monoclinic rubidium lanthanum tungstate (C2/m, No. 12), chlorine on the oxygen site (Cl_O) (site 4 of 5), 1 out of 16 | PBEsol (remark: doubtful: two programs disagree under PBEsol) | max. atomic spin moment m_s 0.322 Bohr magnetons